DFT results

oxygen vacancy with an added hydrogen atom near the interface of Al2O3 deposited on cation-terminated In0.5Ga0.5As(001), 0.1 Å into the In0.5Ga0.5As from interface 1, its upper cation-terminated (001) face against Al2O3
functional: TASK
remark: one site in one model; one charge is only metastable; the passivant doesn't stay bonded at the defect; the same calculation in HSE06 missed its lab check
thermodynamic charge-state transition energy (+1/0) from the valence band top of In0.5Ga0.5As: 1.19 eV
thermodynamic charge-state transition energy (+1/-1) from the valence band top of In0.5Ga0.5As: 1.14 eV
thermodynamic charge-state transition energy (0/-1) from the valence band top of In0.5Ga0.5As: 1.08 eV

In substituting for P near the pseudomorphic In0.5Ga0.5As/InP(001) interface, distance from interface 1 into InP = 8.1 Å, 4 bonds to In
functional: TASK
remark: one site in one model; one charge is only metastable; not converged with the cell's size; the same calculation in HSE06 missed its lab check
thermodynamic charge-state transition energy (+2/+1) from the valence band top of In0.5Ga0.5As: -0.45 eV